Simulation summary

zinc-blende Si₀.₅Ge₀.₅, neutral native Ge interstitial, supercell of 54 atoms by HSE06 (remark: doubtful: the step to a band edge, which was taken from another method's bands, may not hold here) → calculated widest gap near the Fermi level 0.587 eV, calculated gap between filled and empty levels 0.086 eV [measured: Si0.5Ge0.5 (alloy, amorphous): optical gap 1.45 eV (film, hydrogenated a-Si,Ge:H, about 50 at.% Ge, glow discharge, Tauc plot)]
tetragonal Cd₃F₂Cl₄ [I4/mmm] by PBE (remark: doubtful) → hole mass (harmonic mean over directions) 0.906 m_e
C, substitutional As atom in a sheet, site fraction 1/32 by PBEsol → net spin moment of the cell 0.999 μB, largest spin moment on one atom 0.132 μB
L11 NiCu, (112̄0) face, t_film = 7.5 Å by revPBE → density of states within about 0.2 eV of the Fermi level 1.006 states/eV per atom, spin polarisation near the Fermi level -52.51 %, largest spin moment on one atom 0.512 μB
BeHg2Zn2Te5 [R3m], (11-20) surface, 4.4 Å film by PBE → electron affinity 3.57 eV
ordered GeS₀.₅Se₀.₅, neutral S vacancy in a sheet, supercell of 36 atoms by HSE06@PBE → ionization potential 4.63 eV
orthorhombic Tl₈SeS₄Te₃ [Cmm2], neutral antisite Se on the Te sublattice (site 2 of 2), supercell of 32 atoms by PBEsol → calculated gap between filled and empty levels 0.000 eV
orthorhombic LaAlRu [Imma] by PET-OMat-S (machine-learned potential) → shear modulus (Hill average) 35.08 GPa, Young's modulus (Hill average) 93.38 GPa, highest zone-centre vibration of the computed cell 266.0 cm⁻¹, Poisson's ratio (Hill average) 0.331, longitudinal speed of sound in a polycrystal 4.355 km/s, transverse speed of sound in a polycrystal 2.190 km/s
corundum-type In₂O₃ [R3̄c], (0001) face, t_film = 14.6 Å by HSE06@PBE → calculated smallest direct gap 2.626 eV [measured: bulk In2O3 (cubic, Ia-3): band gap 2.8 eV]
tetragonal CoCuAl₄ [P4/mmm], neutral antisite Al on the Cu sublattice, 24-atom cell, chemical potentials of the pure elements by SCAN (remark: doubtful: it includes the strain energy of another functional's geometry) → formation energy 1.23 eV
monoclinic SnPtS₂Se₂ [P2/m], two-dimensional crystal, 2-layer slab by optB86b-vdW → electron affinity 4.86 eV
triclinic PbBiSbO₃S₃ [P1] by r2SCAN → volume 19.9 Å³/atom
orthorhombic Ag₂CS₃ [Cmc2₁] by LDA (remark: doubtful: it includes the strain energy of another functional's geometry) → formation energy 0.13 eV/atom
HfB₂, thin film exposing the (112̄0) face, approx. thickness 8 Å, Sc instead of the outermost Hf by PBEsol → mean distance to the nearest neighbour 1.970 Å, height between the outermost atoms 6.485 Å, distance from a replaced site to the nearest atom of the rest of the film 2.547 Å
anti-K2NiF4-type Ca₄As₂O, (100) face, t_film = 4.5 Å by PBEsol → calculated smallest direct gap 1.061 eV
orthorhombic HfZrTi₂Se₈ [Pmm2], In incorporated on the Ti sublattice (site 1 of 2), site fraction 1/4 by PBEsol (remark: doubtful) → substitution energy 2.41 eV